Computed values

CuGaGe$_2$O$_6$ in #146, neutral copper vacancy defect, 40-atom cell, from the pure elements by MACE-MPA-0 (machine-learned potential) → formation energy E$_f$ -0.93 eV
W in Im-3m, neutral W vacancy, 32-atom cell, from the pure elements by PET-OMAD-S (machine-learned potential) → formation energy E$_f$ 3.48 eV [lab value: W (bcc, Im-3m): vacancy formation energy 3.6 eV (quenching)]